Computed values

Y4Ni2AlGe4 (space group C2/m)
functional: r²SCAN
4s orbital population per Ge atom (occupied states): 1.3
germanium 4s band centre (filled states only, Fermi level at zero): -8.95 eV
4p orbital population per Ge atom (occupied states): 3.1
germanium 4p band centre (filled states only, Fermi level at zero): -2.91 eV

Sr2YSbO6 (space group R-3)
functional: r²SCAN
effective mass of electrons in the (001) plane: 0.45 m_e
me*[001]: 0.42 m_e

Zn4MnTe5 (space group P3m1)
functional: HSE06
calculated E_gap: 2.3 eV

CuFe5(PO4)6 (space group R3)
functional: r2SCAN+U
energy above the ground-state hull: 70 meV atom⁻¹
mass density: 3.57 g/cm3

Sc4TiAu5 (space group P4/mmm)
functional: r²SCAN
3d orbital population per Sc atom (occupied states): 1.9
scandium 3d band centre (filled states only, Fermi level at zero): -2.47 eV
3d orbital population per Ti atom (occupied states): 2.9
titanium 3d band centre (filled states only, Fermi level at zero): -1.58 eV
5d orbital population per Au atom (occupied states): 9.6
gold 5d band centre (filled states only, Fermi level at zero): -5.20 eV

Th3P4-type U3As4 (space group I-43d)
functional: r²SCAN
volume magnetization μ0M: 0.44 T
degree of spin polarisation at the Fermi energy: 100 %
experiment: saturation moment per atom = 0.784 μB (Th3P4 type)

Cs3Ca2Br4Cl3 (space group Immm)
functional: r2SCAN+rVV10
conduction-band density-of-states effective mass: 0.42 m_e
effective conduction band density of states (300 K): 6.8e+18 cm^-3
energy separation between the two lowest conduction bands: 0.09 eV
hole effective mass: 6.2 m_e
valence-band density-of-states effective mass: 6.6 m_e
valence-band effective DOS at 300 K: 4.3e+20 cm^-3

InIBr2 (space group P-1)
functional: HSE06
calculated E_gap: 2.9 eV

C17H19ClO (space group P-1)
functional: r2SCAN+rVV10
energy above the ground-state hull: 140 meV atom⁻¹
cohesive energy Ec: 4.85 eV atom⁻¹
mass density: 1.33 g/cm3

Tb2Ni2In (space group Cmmm)
functional: r²SCAN
remark: metallic, and in good metals electrons carry most of the heat
Pugh ratio (K/G): 2.22
longitudinal wave speed cL: 3.88 km s⁻¹
transverse sound velocity: 2.06 km s⁻¹
vm: 2.30 km s⁻¹
Debye temperature TD: 251 K
κ_min: 0.60 W/(m K)

La2Ag5Al3 (space group P-4m2)
functional: r²SCAN
imaginary part of the interband dielectric function at 3 eV: 8.8
imaginary part of the interband dielectric function at 5 eV: 6.4

K2Cd2OSe2 (space group C2/m)
functional: r2SCAN+rVV10
calculated E_gap: 1.9 eV

hexagonal Laves phase MgIr2
functional: r²SCAN
small-sphere absorption in water over the 400–700 nm range: 11 μm²/μm³
small-sphere absorption in water over the 700–1350 nm range: 3.3 μm²/μm³

LiHoGe (space group P-62m)
functional: r²SCAN
remark: 4f levels left out
calculated E_gap: 0.0 eV

C16H17ClN4OS (space group P-1)
functional: r2SCAN+rVV10
enthalpy of formation: -0.1 eV atom⁻¹

CdGeAsP (space group I2_12_12_1)
functional: HSE06
calculated direct gap Eg^dir: 1.06 eV
calculated Eg^SOC: 1.03 eV